First-principles data

1. α-cristobalite SiO2(101) with 4.9 single silanols per nm², C atom (in C6H18HfN3; bonded to 3 H and N; one of 2 alike) of the adsorbed product of the step O-Hf(NEtMe)3* + NH3 → O-Hf(NH2)(NEtMe)2* + HNEtMe (earlier: Hf(NEtMe)4 binds at O-H and loses NEtMe as HNEtMe), coverage 0.61 per nm²: HSE06 ΔSCF on r²SCAN+rVV10 geometries (remark: not checked against measurements; the product may have lower forms) C 1s CLS referenced to C bonded to 3 H and N in free Hf(NMeEt)4, average of 4 like atoms -0.05 eV
2. bare monoclinic HfO2(001), C atom (bonded to 3 H and Al, and to Hf of the surface) of intact adsorbed AlMe3, coverage 0.95 per nm²: r²SCAN ΔSCF on r²SCAN+rVV10 geometries (remark: not checked against measurements; the surface is metastable, as it has a lower form; at best metastable, as a reacted form is lower) ΔE_B(C 1s) relative to gaseous Me3Al (reference C bound to 3 H and Al) -0.27 eV, C 1s core-level shift in the initial-state approximation, referenced to C bonded to 3 H and Al in gaseous Al(CH3)3 1.26 eV, final-state (screening) contribution to the C 1s core-level shift relative to C bonded to 3 H and Al in gaseous AlMe3 -1.53 eV